DFT results

With PBEsol on r2SCAN geometries, we obtain for Ga substituted at the Zr position in non-crystalline Ni50Zr50 (mean over sites) (remark: not checked against measurements; a learned potential made the glass; only 2 sites gave a value) an energy of substitution with Ga and Zr chemical potentials taken from the bulk elements of -0.58 eV. With rev-vdW-DF2, we obtain for S in place of one Ti atom 2.8 Å below the Si/Ti-terminated C54-TiSi2(131) surface (axes a < b < c, S relaxes off the site) (remark: this method missed its lab check on pure metals; metastable, as a structure with a displaced host atom lies lower) a ΔE for host + H2S(g) → host with S replacing one Ti + H2(g) + Ti(s) of 3.37 eV and a segregation energy ΔE_seg referenced to a like site 4.6 Å beneath the surface (negative values favour this site) of 0.05 eV. Calculations on Sc-doped Ti(0001) (one substitutional Sc in the topmost layer) with RPBE on rescaled rev-vdW-DF2 geometries (remark: the same calculation in rev-vdW-DF2 missed its lab check on pure metals; magnetic, but relaxed without spin) yield an E_f(Sc_Ti) with respect to solid Sc and Ti of -0.30 eV and a segregation energy ΔE_seg referenced to a like site 4.5 Å beneath the surface (negative values favour this site) of -0.54 eV. With rev-vdW-DF2, we obtain for N substituting for one Sc atom at a depth of 4.8 Å in Sc-terminated ScSi(010) (axes c < a < b, N relaxes off the site) (remark: this method missed its lab check on pure metals; run without spin, though it may be magnetic; metastable, as the impurity lies lower away from the site) a substitutional incorporation energy (N source: gaseous NH3 minus 3/2 H2, Sc sink: crystalline Sc) of 3.58 eV. With PBEsol on r2SCAN geometries, we obtain for Pd substituted at the Ta position in non-crystalline Ir45Ta55 (mean over sites) (remark: not checked against measurements; a learned potential made the glass; only 2 sites gave a value) an energy of substitution with Pd and Ta chemical potentials taken from the bulk elements of 0.04 eV. With BEEF-vdW on rescaled rev-vdW-DF2 geometries, we obtain for stepped Mo(321) with one Mo atom at a depth of 2.3 Å replaced by Zr (remark: the same calculation in rev-vdW-DF2 missed its lab check on pure metals; run without spin, though it may be magnetic) an E_f(Zr_Mo) with respect to solid Zr and Mo of -0.17 eV and a segregation energy ΔE_seg referenced to a like site 4.0 Å beneath the surface (negative values favour this site) of 0.03 eV. With RPBE on r2SCAN geometries, we obtain for Pt substituted at the Ru position in non-crystalline Ru37Ta37N26 (mean over sites) (remark: not checked against measurements; a learned potential made the glass; only 2 sites gave a value) an energy of substitution with Pt and Ru chemical potentials taken from the bulk elements of -0.36 eV. With RPBE on rescaled rev-vdW-DF2 geometries, we obtain for the Zr_Ru defect 2.1 Å beneath the Al/Ru-terminated (110) surface of RuAl (remark: the same calculation in rev-vdW-DF2 missed its lab check on pure metals) an E_f(Zr_Ru) with respect to solid Zr and Ru of -0.52 eV and a segregation energy ΔE_seg referenced to a like site 4.2 Å beneath the surface (negative values favour this site) of -0.84 eV. With RPBE on rescaled rev-vdW-DF2 geometries, we obtain for the tetragonal MoSi2(110) surface (Mo/Si-terminated) containing one Pd-on-Mo point defect 4.6 Å deep (remark: the same calculation in rev-vdW-DF2 missed its lab check on pure metals) an E_f(Pd_Mo) with respect to solid Pd and Mo of 2.06 eV. Calculations on In substituting for one Al atom at a depth of 5.7 Å in Al-terminated NiAl(100) with RPBE on rescaled rev-vdW-DF2 geometries (remark: the same calculation in rev-vdW-DF2 missed its lab check on pure metals; the clean slab may be magnetic) yield a substitutional incorporation energy (In source: gaseous InH3 minus 3/2 H2, Al sink: crystalline Al) of -0.05 eV. Calculations on a substitutional Zr impurity at a lattice site 4.6 Å beneath the (10-10) surface of Ru with RPBE on rescaled rev-vdW-DF2 geometries (remark: the same calculation in rev-vdW-DF2 missed its lab check on pure metals) yield an E_f(Zr_Ru) with respect to solid Zr and Ru of -0.39 eV. Calculations on Sc in place of one W atom 3.1 Å below the W(100) surface with RPBE on rescaled rev-vdW-DF2 geometries (remark: the same calculation in rev-vdW-DF2 missed its lab check on pure metals) yield an E_f(Sc_W) with respect to solid Sc and W of 0.28 eV and a segregation energy ΔE_seg referenced to a like site 4.6 Å beneath the surface (negative values favour this site) of -0.50 eV. Calculations on Li on Ti's site in amorphous TiB2 (mean over sites) with PBEsol on r2SCAN geometries (remark: not checked against measurements; a learned potential made the glass) yield an energy of substitution with Li and Ti chemical potentials taken from the bulk elements of 2.04 eV. Calculations on Si substituted at the Zr position in non-crystalline Cu50Zr50 (mean over sites) with RPBE on r2SCAN geometries (remark: not checked against measurements; a learned potential made the glass; only 1 site gave a value) yield an energy of substitution with Si and Zr chemical potentials taken from the bulk elements of -0.18 eV. Calculations on Hf substituted at the W position in non-crystalline W50Si20N30 (mean over sites) with r2SCAN meta-GGA (remark: not checked against measurements; a learned potential made the glass) yield an energy of substitution with Hf and W chemical potentials taken from the bulk elements of -1.73 eV. With rev-vdW-DF2, we obtain for the W_Ti defect 0.4 Å beneath the Si/Ti-terminated (210) surface of TiSi (axes b < c < a) (remark: this method missed its lab check on pure metals; not fully relaxed) an E_f(W_Ti) with respect to solid W and Ti of 1.19 eV and a segregation energy ΔE_seg referenced to a like site 5.1 Å beneath the surface (negative values favour this site) of -0.20 eV. With r2SCAN meta-GGA, we obtain for In substituted at the Ti position in non-crystalline Ti47N33O20 (mean over sites) (remark: not checked against measurements; a learned potential made the glass) an energy of substitution with In and Ti chemical potentials taken from the bulk elements of 5.21 eV. With r2SCAN+rVV10 on rescaled rev-vdW-DF2 geometries, we obtain for Hf substituted for one N atom in the top plane of the N-terminated ε-TaN(10-11) surface (Hf relaxes off the site) (remark: the same calculation in rev-vdW-DF2 missed its lab check on pure metals) a replacement energy of N by Hf, with solid Hf as the Hf source and gaseous NH3 minus 3/2 H2 as the N reservoir of 3.12 eV. With r2SCAN+rVV10 on rescaled rev-vdW-DF2 geometries, we obtain for substitutional Hf at the Si site 5.1 Å below the Si/Ti-terminated Ti5Si3(0001) surface (remark: the same calculation in rev-vdW-DF2 missed its lab check on pure metals; the slab may have a lower magnetic state) an E_f(Hf_Si) with respect to solid Hf and Si of 4.08 eV. Calculations on Bi substituted at the Ti position in non-crystalline Ti38B25N37 (mean over sites) with r2SCAN meta-GGA (remark: not checked against measurements; a learned potential made the glass) yield an energy of substitution with Bi and Ti chemical potentials taken from the bulk elements of 5.95 eV. Calculations on Be on Mo's site in amorphous Mo2C (mean over sites) with PBEsol on r2SCAN geometries (remark: not checked against measurements; a learned potential made the glass) yield an energy of substitution with Be and Mo chemical potentials taken from the bulk elements of 0.33 eV. Calculations on Sc-doped Pd(100) (one substitutional Sc in the topmost layer) with RPBE on rescaled rev-vdW-DF2 geometries (remark: the same calculation in rev-vdW-DF2 missed its lab check on pure metals) yield an E_f(Sc_Pd) with respect to solid Sc and Pd of -3.15 eV and a segregation energy ΔE_seg referenced to a like site 3.9 Å beneath the surface (negative values favour this site) of 0.46 eV. With rev-vdW-DF2, we obtain for Pt at one Ti site 2.2 Å deep in the TiN(100) slab (remark: this method missed its lab check on pure metals; run without spin, though it may be magnetic) an E_f(Pt_Ti) with respect to solid Pt and Ti of 6.63 eV and a segregation energy ΔE_seg referenced to a like site 4.2 Å beneath the surface (negative values favour this site) of -0.92 eV. With PBEsol on r2SCAN geometries, we obtain for Sn substituted at the Ni position in non-crystalline Ni55W45 (mean over sites) (remark: not checked against measurements; a learned potential made the glass) an energy of substitution with Sn and Ni chemical potentials taken from the bulk elements of 0.91 eV.